First-principles data

Compound; Symmetry; Case; Theory; Remark; Substitution energy E_sub [eV]
trigonal Ba3SrNb2O9; No. 164; point defect Sn_Nb, 1 in 4; PET-OMat-S (machine-learned potential); -; 5.32
CaIrNiP2; I-4m2; As substituting for P, 1 in 10; DFT-r2SCAN; -; 0.52
rhombohedral Ba2NH; No. 160; point defect C_N, 1 in 7; DFT-r2SCAN; -; 3.62
tetragonal Nb2PtNi; No. 123; point defect Zn_Ni, 1 in 8; PET-OMat-S (machine-learned potential); -; 0.24
tetragonal Ir2CuO6; No. 136; point defect F_O (site 1 of 2), 1 in 24; SevenNet-0 (machine-learned potential); -; -0.98
tetragonal Rb2NaHgF6; No. 87; point defect Cs_Rb, 1 in 6; DFT-HSE06; -; -0.01
SnSb2Te4; R-3m; Re substituting for Sb, 1 in 8; DFT-HSE06; doubtful: it includes the strain energy of another functional's geometry; 1.95
trigonal WTiMo2S8; No. 156; point defect Cr_Mo (site 1 of 2), 1 in 6; DFT-PBEsol; doubtful: it includes the strain energy of another functional's geometry; 0.85